Computed values

r²SCAN predicts that Hf5Zn3 (P4/mmm) has a nearest neighbours (Hf–Zn) of 2.85 Å. r2SCAN+rVV10 gives La3TeS2 (P-3m1) a volume of 27.9 Å³ per atom. r²SCAN predicts that MgRh2Ir (Imm2) has an elastic constant (C44) of 95.9 GPa, an elastic constant (C55) of 101 GPa and an elastic constant (C66) of 81.5 GPa. r2SCAN shifted to the HSE06 gap gives BiInMoO6 (P-31c) a refractive index at long wavelengths of 2.58, an electronic permittivity of 6.68, a refractive index at 589 nm of 2.91, a birefringence at long wavelengths of 0.022, a birefringence at 589 nm of 0.045 and an onset of direct absorption at 1 per μm of 2.50 eV. r²SCAN predicts that MgRuPtGa (F-43m) has a colour CIELAB (L*) of 76, a colour CIELAB (a*) of 0.00, a colour CIELAB (b*) of 5 and a colour CIELAB (C*) of 5. r2SCAN+U predicts that Fr3V3O8 (P-3m1) has an electron density of states mass of 16 m_e, an effective density of conduction states at 300 K of 1.6e+21 per cm³, a distance to the next conduction band of its spin of 0.57 eV, a hole mass of 5.3 m_e, a hole density of states mass of 8.1 m_e and an effective density of valence states at 300 K of 5.8e+20 per cm³. r2SCAN+rVV10 predicts that C22H15Cl2O6P (P1) has a distance to the next valence band of 0.02 eV. r2SCAN+rVV10 predicts that RbK2InCl4 (P2/m) has an energy above hull of 53 meV/atom, a cohesive energy of 3.26 eV/atom and a density of 2.74 g/cm³. r2SCAN+rVV10 predicts that Rb2PdI2Br4 (I4/mmm) has a formation energy of -1.06 eV per atom. r²SCAN gives Ba(N3)2 (P2_1/m) a shear modulus of 12.4 GPa, a Young's modulus of 33.7 GPa, a Poisson ratio of 0.36, a density of 3.23 g/cm³, a hydrostatic bulk modulus of 38.6 GPa and a universal anisotropy index of 1.5. In experiments on it, the density is 3.22 g/cm³ and the bulk modulus is 42 GPa. HSE predicts that Li2UTe3 (C2/m) has a calculated least direct gap of 1.62 eV. r2SCAN+rVV10 predicts that C7H3Cl2NO4 (P-1) has a formation energy of -0.31 eV per atom.